First-principles data

formula & case & method & remark & result \\
\hline
Si & interstitial hafnium (Hf$_\text{i}$), charge +2, spin 1, about C3v symmetry, nucleus: Si with 4 Si at 2.34 to 2.45 Å and 1 Hf at 2.85 Å, 2.85 Å from the atom with the most spin, mean of 3 alike & r²SCAN on HSE06 geometries & the ground state is unsure & N↑ − N↓ in the atom's Voronoi cell 0.125 electrons \\
baddeleyite-type HfO$_{2}$ & substitutional iron on the hafnium site (FeHf), charge +1, spin 5/2, about C1 symmetry, nucleus: Hf with 7 O at 2.04 to 2.25 Å, 3.13 Å from the atom with the most spin & PBEsol on HSE06 geometries & not a gapped ground state in this method & N↑ − N↓ in the atom's Voronoi cell 0.002 electrons \\
4H-SiC & substitutional nitrogen on the carbon site complexed with the carbon vacancy (NC–VC), 4H polytype, charge 0, spin 1/2, on the hexagonal site of C and the quasi-cubic site of C, about Cs symmetry, nucleus: Si with 3 C at 1.88 to 1.92 Å and 1 Si at 2.63 Å, with the most spin, mean of 2 alike & hybrid DFT (HSE06) & - & N↑ − N↓ in the atom's Voronoi cell 0.227 electrons; net s-electron spin within the atom's projector augmented-wave sphere 0.025 electrons; l = 1 component of the spin population in the atom's PAW sphere 0.088 electrons; atomic d spin population ρ$_{d}$ (PAW sphere) 0.006 electrons \\
α-quartz SiO$_{2}$ & substitutional gold on the silicon site (AuSi), charge -2, spin 1/2, about C1 symmetry, nucleus: O with 1 Si at 1.56 Å and 1 Au at 2.22 Å, 2.22 Å from the atom with the most spin & r²SCAN on HSE06 geometries & - & N↑ − N↓ in the atom's Voronoi cell 0.165 electrons \\
β-Si$_{3}$N$_{4}$ & substitutional titanium on the silicon site complexed with the nitrogen vacancy (TiSi–VN), charge -3, spin 1, on the N site with 3 Si at a mean 1.74 Å, about Cs symmetry, nucleus: Si with 4 N at 1.65 to 1.76 Å, 3.31 Å from the atom with the most spin, mean of 2 alike & r²SCAN on HSE06 geometries & the ground state is unsure & N↑ − N↓ in the atom's Voronoi cell 0.013 electrons \\
zinc-blende SiGe & silicon vacancy complexed with interstitial hydrogen (V$_\text{Si}$–H$_\text{i}$), an ordered alloy, charge -1, spin 1, about C3v symmetry, nucleus: Ge with 4 Si at 2.40 to 2.42 Å, 4.09 Å from the atom with the most spin, mean of 6 alike & hybrid DFT (HSE06) & - & N↑ − N↓ in the atom's Voronoi cell 0.032 electrons; net s-electron spin within the atom's projector augmented-wave sphere 0.003 electrons; l = 1 component of the spin population in the atom's PAW sphere 0.017 electrons; atomic d spin population ρ$_{d}$ (PAW sphere) 0.001 electrons \\